DFT results

QSGW with the vertex predicts that sodium dimolybdate (C2/m, #12) has a vertex-corrected QSGW band gap of 6.92 eV and a minimum direct band gap from QSGW with vertex corrections of 7.05 eV.

QSGW with the vertex gives Zn2PtO4 (Imma, #74) a vertex-corrected QSGW band gap of 3.22 eV and a minimum direct band gap from QSGW with vertex corrections of 3.46 eV.

QSGW with the vertex gives Ca3Sn2O7 (Cmc21, #36) a vertex-corrected QSGW band gap of 6.22 eV and a minimum direct band gap from QSGW with vertex corrections of 6.27 eV.

QSGW with the vertex gives SrLaAlGeO6 (F-43m, #216) a vertex-corrected QSGW band gap of 6.76 eV and a minimum direct band gap from QSGW with vertex corrections of 6.76 eV.

QSGW with the vertex predicts that rutile SnO2 (P42/mnm) has a vertex-corrected QSGW band gap of 4.18 eV and a minimum direct band gap from QSGW with vertex corrections of 4.18 eV. When it is measured, the band gap is 3.5 eV (rutile) and the band gap is 3.5 eV (n-type electrode).

QSGW with the vertex gives AsS3 (P321, #150) a vertex-corrected QSGW band gap of 3.58 eV and a minimum direct band gap from QSGW with vertex corrections of 4.04 eV.

QSGW with the vertex gives InI (Cmcm) a vertex-corrected QSGW band gap of 2.21 eV and a minimum direct band gap from QSGW with vertex corrections of 2.21 eV.

QSGW with the vertex gives ordered Ba0.25Sr0.75Mg2N2 (P2/m, #10) a vertex-corrected QSGW band gap of 3.57 eV.

QSGW with the vertex predicts that ordered Mg0.4Cd0.2Zn0.4S (Pmm2, #25) has a vertex-corrected QSGW band gap of 3.92 eV and a minimum direct band gap from QSGW with vertex corrections of 3.92 eV.

QSGW with the vertex gives Cd2BeTe3 (Cmc21, #36) a vertex-corrected QSGW band gap of 2.71 eV and a minimum direct band gap from QSGW with vertex corrections of 2.71 eV.

QSGW with the vertex gives Na3Mg4CdOF11 (Pm) a vertex-corrected QSGW band gap of 7.72 eV and a minimum direct band gap from QSGW with vertex corrections of 7.74 eV.

QSGW with the vertex gives Cd2BeO3 (Cmc21, #36) a vertex-corrected QSGW band gap of 3.23 eV and a minimum direct band gap from QSGW with vertex corrections of 3.51 eV.